Simulation summary

ordered In0.875Ga0.125Se in R3m, No. 160 by PET-MAD-S 1.6+D3(BJ) (machine-learned potential) -> formation energy -0.67 eV per atom
SnTiHfSe5S in Cm, No. 8 by rev-vdW-DF2 -> formation energy -0.96 eV per atom
NaAsS2 in C2/c, No. 15 by hybrid DFT (HSE06) -> formation energy -0.63 eV per atom
CaSb in P6_3/mmc, No. 194 by PET-OMat-S (machine-learned potential) -> formation energy -0.88 eV per atom
Cd6SSe2Te3 in Cm by DFT (PBEsol) -> formation energy -0.46 eV per atom
In4Bi3LaO12 in Pm, No. 6 by revTPSS (remark: doubtful: it includes the strain energy of another functional's geometry) -> formation energy -1.68 eV per atom
InGa4Bi in F-43m by DFT (PBEsol) -> formation energy 0.07 eV per atom
In5Ni6Mg in C2/m, No. 12 by DFT (LDA) (remark: doubtful: it includes the strain energy of another functional's geometry) -> formation energy -0.14 eV per atom
Sn4Zn2HgCdSb8 in C2, No. 5 by SOGGA (remark: doubtful: it includes the strain energy of another functional's geometry) -> formation energy 0.07 eV per atom
CuScSr2O6 in Fm-3m, No. 225 by hybrid DFT (HSE06) (remark: doubtful: it includes the strain energy of another functional's geometry) -> formation energy -2.00 eV per atom
Ta2Mn3Ni in P63/mmc by hybrid DFT (HSE06) (remark: doubtful: a missing or small moment may come from starting with too little spin, or none) -> formation energy 0.72 eV per atom
InTi6Sb2 in P-62m, No. 189 by r2SCAN-L (remark: doubtful: it includes the strain energy of another functional's geometry) -> formation energy -0.28 eV per atom